Simulation summary

Q: What does LDA give for a two-dimensional (2D) nanosheet of TiAsI [P3m1, #156] (2-layer) (remark: doubtful)?
A: The conduction band minimum below the vacuum level is 5.40 eV.

Q: What does r²SCAN give for TaVMo8Ge3Si3 [C2]?
A: The average distance from V to its 6 nearest neighbors is 2.534 Å and the average distance from Ta to its 6 nearest neighbors is 2.579 Å.

Task: estimate the PBE result for Si4GeC3 [Cm].
Answer: DOS near E_F (about ±0.4 eV) 0.127 states/eV per atom

Q: What does MACE-MPA-0 (machine-learned potential) give for the point defect O_{N} (site 1 of 2) in Sc2InN3 [Immm, #71] (biaxially strained by +2.4% in the (001) plane ({110} in cubic notation), substituted fraction 1/15)?
A: The substitutional energy is -3.04 eV.

Q: What does PBE give for a neutral Ge-on-Si antisite in GeSi2N4 [I-42d] (28-atom cell, from the pure elements)?
A: The defect formation energy is 2.38 eV.

Q: What does MACE-MPA-0 (machine-learned potential) give for a sheet of CrNbSe3S (remark: doubtful: the cell and its end members may not have kept one structure)?
A: The alloy formation energy referenced to the corresponding CrNbSe4 and CrNbS4 sheets is -22.43 meV per atom.

Q: What does PBE+D3(BJ) give for B2NAs [P1, #1] (remark: doubtful: it relaxed to a cell whose proportions differ from the given one's by over 8%)?
A: The volume is 10.6 A^3/atom.

Task: estimate the PBE+D3(BJ) result for AsP [P2_1, #4].
Answer: length of lattice vector a 3.570 Å, cell parameter along the b axis 4.173 Å, c 5.566 Å, mass density 4.473 g/cm3, avg. NN distance r_NN 2.368 Å and average distance from As to its 3 nearest neighbors 2.380 Å

Q: What does MS2 give for ordered Zr0.5Ti0.5Mg0.75Cd0.25 [I4mm, #107]?
A: The DOS near E_F (about ±0.4 eV) is 0.715 states/eV per atom.

Task: estimate the PBE result for ordered In0.8Al0.2P [R3m, #160].
Answer: length of lattice vector a 4.147 Å and c 50.85 Å

Q: What does r²SCAN give for the PdTeSe(11-20) surface [P3m1, #156] (5.9 Å slab)?
A: The E_surf is 0.64 J m⁻².

Task: estimate the r2SCAN+rVV10 result for a two-dimensional (2D) nanosheet of ordered HfSnSe1.5S2.5 [Cm, #8] (2-layer) (remark: doubtful).
Answer: IP 6.42 eV